Calculated properties

With HSE06, we obtain for a B vacancy (V$_\text{B}$) in zinc-blende BN (charge -1, spin 1, about Cs symmetry, nucleus: B with 4 N at 1.51 to 1.60 Å, 3.04 Å from the atom with the most spin, mean of 2 alike) (remark: in a test radical the isotropic part was over 25% off the all-electron value) a smallest-magnitude ¹¹B A-tensor principal component of -2.60 MHz, a ¹¹B principal hyperfine component A$_2$ (intermediate in magnitude) of -5.42 MHz, a ¹¹B hyperfine tensor eigenvalue of largest magnitude of -6.15 MHz and a core contribution to A$_{iso}$(¹¹B) of 0.42 MHz. Calculations on a slab model of the orthorhombic Pca21 Hf$_{0.5}$Zr$_{0.5}$O$_2$ (001) surface (free-standing, 6 cation layers) (polar axis c, Hf and Zr in alternate planes, with 1 × (3 O replaced by 2 N) on each face per 26 Å² cell, faces named by its polarization as cut) with r²SCAN+rVV10 (remark: not checked against measurements; the film left that phase as it relaxed, and what it became depends on the search) yield a relaxation of the metal-layer spacing d_1,2 compared with the bulk crystal (first layer on the positive side of the polarization) of -10.2 %, a relaxation of the metal-layer spacing d_2,3 compared with the bulk crystal (first layer on the positive side of the polarization) of 11.1 %, a relaxation of the metal-layer spacing d_3,4 compared with the bulk crystal (first layer on the positive side of the polarization) of -8.4 %, a relaxation of the metal-layer spacing d_4,5 compared with the bulk crystal (first layer on the positive side of the polarization) of 11.0 % and a relaxation of the metal-layer spacing d_5,6 compared with the bulk crystal (first layer on the positive side of the polarization) of -11.3 %. With RPBE-D3(0) on r²SCAN+rVV10 geometries, we obtain for a lone C atom on a substrate-free monolayer of hexagonal BN with one vacant B site (remark: r2SCAN+rVV10 missed the one such barrier measured; partly strain, at r2SCAN+rVV10's lattice constant) a ΔE from the free atom to the saddle point for through-sheet diffusion of -13.02 eV. With PBEsol, we obtain for Al on Hf's site in a stack of orthorhombic Hf0.5Zr0.5O2 between TiN(111) electrodes with 5.6 more O per nm² (3.1 Å from the electrode's outer plane at interface 1, in the orthorhombic Hf0.5Zr0.5O2, at a site bonded to 7 O, 6.3×10¹³ per cm²) (remark: one site in one model; the oxide holds a little charge at the Fermi level; only its sign was checked against measurements) an electron barrier shift (positive for an increase in effective work function) of 0.11 eV. Calculations on a Zn dopant on an Al site (Zn$_\text{Al}$) in AlN (charge -1, atom: N with 3 Al at 1.84 to 1.85 Å and 1 Zn at 2.02 Å, 2.0 Å from the defect) with r²SCAN yield a ground-state Bader charge of N of -2.26 e and a Δq$_{Bader}$(N) relative to the pristine bulk of 0.15 e. With r²SCAN+rVV10//rev-vdW-DF2, we obtain for F–H bond scission of HF* to F* + H* over the Si termination of TaSi$_2$(10-12) (remark: the same calculation in rev-vdW-DF2 missed its lab check) a barrier height from the adsorbed reactant to the transition state of 0.14 eV and a saddle-point energy with respect to the gaseous reactant of -0.09 eV. Calculations on trimethylaluminium adsorbed on a full inhibitor layer of (dimethylamino)trimethylsilane (bound by SiMe3(NMe2) → SiC5H14N* + ½ H2; 1.9 per nm²) on clean ruthenium (0001) surface (lateral cell area: 1.57 nm²) with optB88-vdW//r²SCAN+rVV10 (remark: not checked against measurements; the inhibitors move aside, over an unknown barrier) yield a non-dissociative adsorption energy (negative if bound) of -0.80 eV. With r²SCAN+rVV10//rev-vdW-DF2, we obtain for MoO(NH$_2$)Cl$_4$ on Mo/N-terminated β-Mo$_2$N(001) (remark: the same calculation in rev-vdW-DF2 missed its lab check; may include the slab's own magnetism; some starts fell apart, so it may be short-lived) an E$_{form}$ (ref. Mo(s), HCl(g), NH$_3$(g), H$_2$O(g), H$_2$(g)) of -7.21 eV. Calculations on Ta at an interstitial site (Ta$_\text{i}$) in 4H-SiC (atoms exchanged with reservoirs of the pure elements) with r²SCAN with HSE06 band edges (remark: a lower state may be missing; not checked against measurements) yield a formation energy with the Fermi level at midgap of 9.50 eV and a stable charge state q at midgap E$_F$ of 2 e. With PBEsol, we obtain for substitutional Cr on the Ir site at the 1/2⟨110⟩ 60° dislocation in Ir (Fm-3m) (Burgers vector b = 1/2⟨110⟩, ξ = ⟨110⟩, glide on (111), linear defect density of 1 per 8.1 Å) a nearest-neighbor distance of Cr at the dislocation core of 2.57 angstrom, a Löwdin charge on Cr at the dislocation core of 0.28 e, a distance of the lowest-energy site from the dislocation core centre of 5.6 angstrom and a ΔV/V (Voronoi) of its most favorable site in the clean core of -3.2 %. With a collision-limit estimate on PBE0-D3(BJ), we obtain for the gas-phase reaction SrCl2 → SrCl + Cl (remark: not checked against measurements) a log10 k$_∞$ (s⁻¹), upper bound, 200 °C of -35.7, a log10 k$_∞$ (s⁻¹), upper bound, 300 °C of -26.7 and a log10 k$_∞$ (s⁻¹), upper bound, 400 °C of -20.4. With PBEsol ΔSCF on HSE06 geometries, we obtain for an In atom (bonded to 2 P at 2.55 Å and 2 As at 2.62 Å; 0.8 Å into the InP from the interface) in a stack of epitaxial In$_{0.5}$Ga$_{0.5}$As constrained to the in-plane lattice of its InP(001) substrate (remark: atoms' shifts narrowly missed their lab check; one small model of the interface; the alloy is an ordered stand-in; includes this model's interface dipole) an In 3d XPS peak shift toward higher binding energy from the average position inside the In$_{0.5}$Ga$_{0.5}$As of 0.06 eV, an initial-state (IS) term of the In 3d core-level shift (CLS) with the mean line inside the In$_{0.5}$Ga$_{0.5}$As set to zero of 0.02 eV and a final-state part of the In 3d CLS (vs. In$_{0.5}$Ga$_{0.5}$As interior mean) of 0.04 eV. Calculations on a free-standing (001) film of 8 cation layers cut from polar orthorhombic (Pca21) ZrO2 (polar axis c, with 1 × (F⁻ added on the positive face and O replaced by F on the negative face) per 27 Å² cell) with r²SCAN+rVV10 (remark: not checked against measurements) yield a relaxation of the metal-layer spacing d_1,2 compared with the bulk crystal (first layer on the positive side of the polarization) of -5.3 %, a relaxation of the metal-layer spacing d_2,3 compared with the bulk crystal (first layer on the positive side of the polarization) of -0.9 %, a relaxation of the metal-layer spacing d_3,4 compared with the bulk crystal (first layer on the positive side of the polarization) of -0.5 %, a relaxation of the metal-layer spacing d_4,5 compared with the bulk crystal (first layer on the positive side of the polarization) of -0.2 %, a relaxation of the metal-layer spacing d_5,6 compared with the bulk crystal (first layer on the positive side of the polarization) of -0.2 % and a relaxation of the metal-layer spacing d_6,7 compared with the bulk crystal (first layer on the positive side of the polarization) of 0.5 %. With HISS, we obtain for O-vacancy defect near the interface of an amorphous Al$_2$O$_3$ film on amorphous InGa$_3$Zn$_2$O$_8$ (0.7 Å into the amorphous Al2O3 from interface 1, total charge +1, reaction: H in the O vacancy → the vacancy + H on a nearby anion) (remark: one path at one site in one model; not checked against measurements) a forward energy barrier of 2.94 eV, an activation energy of the reverse reaction of 0.33 eV and a total-energy change from initial to final state of 2.61 eV. With LDA on r²SCAN+rVV10 geometries, we obtain for a slab model of the orthorhombic Pca21 HfO$_2$ (011) surface (free-standing, 8 cation layers) (c is the polar axis, O adatoms bound as peroxide, 1 per 37 Å² on each surface) (remark: not checked against measurements) a bulk energy of the parent phase with respect to monoclinic P21/c bulk of 48.6 meV per cation. With HSE06-D3(BJ)//r²SCAN+rVV10, we obtain for the etch step (*O)3GeF + H2O(g) → (*O)2GeF(OH) + *OH (H2O breaking the Ge-O back bond; Ge in place of the reacting Si atom) on single-silanol-terminated (101) surface of α-cristobalite SiO$_2$ with a hydroxyl density of 4.9 nm⁻² (periodic slab with a lateral area of 1.63 nm²) (remark: r2SCAN+rVV10 missed its lab check on barriers; a higher saddle may lie on the way) an activation energy from the adsorbed state of 1.44 eV, an E$_{TS}$ (relative to separated reactants) of 0.77 eV and an activation energy of the reverse reaction of 0.76 eV.